DFT results

r2SCAN+DMFT at 600 K with a fixed double counting, paramagnetic, with an assumed rate for phonons run on ScMn2Pd9 (space group P4/mmm) (remark: sensitive to the assumed scattering) finished: Seebeck coefficient at 600 K by DMFT = 13 μV/K
r2SCAN+DMFT at 600 K with a fixed double counting, paramagnetic, with an assumed rate for phonons run on Ag2Mn (space group Immm), double counting: fixed, bands: r2scan, kelvin: 600 finished: Seebeck coefficient at 600 K by DMFT = 49 μV/K